Computed values

1. ordered Ga0.5Al0.5Sb (space group P-4m2, tetragonal), I(Sb) defect, atomically ordered alloy: HSE06 (remark: spin-orbit coupling matters here, and is left out) E(0/+2) - E_VBM 0.90 eV, E_CBM - E(0/+2) 0.19 eV
2. extra cobalt atom in sp² amorphous BN, ensemble mean over amorphous models, lowest-energy site in each: HSE06 on r²SCAN geometries (remark: not checked against measurements; the glass is a bond-switching model; charge or spin leaves the guest in some cells) E(+1/+2) - E_VBM 1.39 eV
3. WO3 (space group P2_1/c, monoclinic), Ce(W) defect: DD-RSH-CAM (remark: less sure for a partly filled d or f shell; a charge may not be stable; not checked against measurements) E(+1/+2) - E_VBM 1.55 eV, E_CBM - E(+1/+2) 2.31 eV, E(0/+1) - E_VBM 1.71 eV, E_CBM - E(0/+1) 2.15 eV
4. Ga_i in amorphous LaAlO3, ensemble mean over amorphous models, lowest-energy site in each: HSE06 on r²SCAN geometries (remark: not checked against measurements; a learned potential made the glass) E(+1/+3) - E_VBM 3.15 eV
5. wurtzite CdS, K(i) defect: HSE06 + a hydrogenic model with r²SCAN's band mass (remark: a lower state may be missing; this method missed its lab check) E(0/+1) - E_VBM 2.20 eV, E_CBM - E(0/+1) 0.03 eV
6. ordered Hf0.5Zr0.5O2 (space group Pc, monoclinic), Sc(Hf)-H(i) associate, ordered alloy, lowest-energy configuration for each charge state: HSE06 (remark: not checked against measurements) E(-2/0) - E_VBM 4.23 eV, rate of change with pressure of E_T − E_V for the (0/-2) level 7 meV/GPa, pressure coefficient of E_C − ε(0/-2) 3 meV/GPa
7. monoclinic HfO2, Nb(Hf)-F(i) associate, lowest-energy structure taken separately for each charge: HSE06 (remark: not checked against measurements) E(0/+1) - E_VBM 1.01 eV, rate of change with pressure of E_T − E_V for the (+1/0) level 15 meV/GPa, pressure coefficient of E_C − ε(+1/0) -15 meV/GPa
8. monoclinic ZrO2, Zn(Zr) defect, spin magnetic moments of 2 and 1 μB in charge states +2 and +1, respectively: HSE06 (remark: the same atoms are lower as another defect; one charge is never the lowest (negative U); the host itself traps this carrier about as well) E(+1/+2) - E_VBM 0.66 eV, E_CBM - E(+1/+2) 4.63 eV
9. A-La2O3, Zr(La)-V(La) associate, lowest-energy structure taken separately for each charge: DD-r²SCAN (remark: not checked against measurements) E(-3/-2) - E_VBM 5.57 eV, rate of change with pressure of E_T − E_V for the (-2/-3) level 19 meV/GPa, pressure coefficient of E_C − ε(-2/-3) -16 meV/GPa
10. α-Al2O3 (space group R-3c, rhombohedral), Ga(Al)-V(O) associate, spin magnetic moments of 0 and 1 μB in charge states 0 and -1, respectively: DD-r²SCAN E(-1/0) - E_VBM 8.27 eV, E_CBM - E(-1/0) 1.88 eV
11. beta-Ga2O3, Fe(Ga)-Li(Ga) associate, lowest-energy structure taken separately for each charge: r2SCAN (remark: its two charges lie on unlike sites or axes; not checked against measurements) E(-1/0) - E_VBM 0.52 eV, rate of change with pressure of E_T − E_V for the (0/-1) level 5 meV/GPa, pressure coefficient of E_C − ε(0/-1) 40 meV/GPa
12. CaF2 (space group Fm-3m), interstitial F, net spin 1 μB at charge 0 and 0 μB at charge -1: r2SCAN (remark: this method missed its lab check) E(-1/0) - E_VBM 1.02 eV, E_CBM - E(-1/0) 7.01 eV
13. ZrSiO4 (space group I41/amd), interstitial As: DD-RSH-CAM (remark: a lower state may be missing; an unsure finite-size correction; this method missed its lab check) E(+3/+5) - E_VBM 3.06 eV, E_CBM - E(+3/+5) 4.93 eV
14. InGaZnO4 (space group P2/m, monoclinic), Sn(Ga)-V(Zn) associate, ordered cation arrangement, net magnetization 1 μB (q = 0), 0 μB (q = -1): HISS (remark: one charge is never the lowest (negative U); this method missed its lab check) E(-1/0) - E_VBM 1.42 eV, E_CBM - E(-1/0) 2.62 eV
15. MgAl2O4 spinel (space group Fd-3m), Sn on Al's site: DD-RSH-CAM (remark: the host's gap may be too wide; this method missed its lab check) E(-1/+1) - E_VBM 7.16 eV, E_CBM - E(-1/+1) 2.07 eV, E(-3/-1) - E_VBM 8.59 eV, E_CBM - E(-3/-1) 0.65 eV
16. wurtzite GaN (space group P6_3mc, hexagonal), Os(Ga) defect, lowest-energy structure taken separately for each charge: r2SCAN (remark: not checked against measurements) E(+1/+2) - E_VBM 0.62 eV, rate of change with pressure of E_T − E_V for the (+2/+1) level -9 meV/GPa, pressure coefficient of E_C − ε(+2/+1) 45 meV/GPa
17. single Ti interstitial in amorphous SiOₓ, x = 1.5, ensemble mean over amorphous models, lowest-energy site in each: r2SCAN (remark: not checked against measurements; the glass is a bond-switching model; inside a band) E(+2/+3) - E_VBM -1.29 eV
18. rock salt MgO, Re(Mg) defect, lowest-energy structure taken separately for each charge: r2SCAN (remark: not checked against measurements) E(+1/+2) - E_VBM 2.93 eV, rate of change with pressure of E_T − E_V for the (+2/+1) level -15 meV/GPa, pressure coefficient of E_C − ε(+2/+1) 77 meV/GPa
19. cassiterite (SnO2), Ga(Sn)-In(Sn) associate, lowest-energy structure taken separately for each charge: DD-r²SCAN (remark: the pair may not be bound; not checked against measurements) E(-2/-1) - E_VBM 2.03 eV, rate of change with pressure of E_T − E_V for the (-1/-2) level 0 meV/GPa, pressure coefficient of E_C − ε(-1/-2) 54 meV/GPa
20. cubic BAs, Ni(B) defect, spin magnetic moments of 2 and 1 μB in charge states -1 and -2, respectively: HSE06 E(-2/-1) - E_VBM 1.63 eV, E_CBM - E(-2/-1) 0.20 eV
21. 4H-SiC, P(Si)-V(C) associate, kk configuration on the C and Si sublattices, M = 1 μ_B (q = +2) and 0 μ_B (q = +1), metastable structure at q = +1: HISS (remark: this method missed its lab check) E(+1/+2) - E_VBM 1.28 eV, E_CBM - E(+1/+2) 2.40 eV
22. Ta3N5 (space group Cmcm, orthorhombic), Co(Ta) defect, substitutional on Wyckoff letter c (multiplicity 4), nitrogen coordination number 6, mean neighbour distance 2.08 Å: HSE06 (remark: less sure for a partly filled d or f shell; this method missed its lab check) E(+3/+4) - E_VBM 0.76 eV, E_CBM - E(+3/+4) 1.51 eV
23. HfSiO4 (space group I41/amd), Si on Hf's site next to a vacancy of Hf, in its lowest form at each charge: DD-r²SCAN (remark: not checked against measurements) E(-1/0) - E_VBM 2.09 eV, rate of change with pressure of E_T − E_V for the (0/-1) level 8 meV/GPa, pressure coefficient of E_C − ε(0/-1) 17 meV/GPa
24. wurtzite AlN (space group P6_3mc, hexagonal), Ga(Al)-V(Al) associate, total magnetization (μB): 1 for q = -2, 0 for q = -3, metastable minimum for q = -2: HISS (remark: this method missed its lab check) E(-3/-2) - E_VBM 3.36 eV, E_CBM - E(-3/-2) 3.26 eV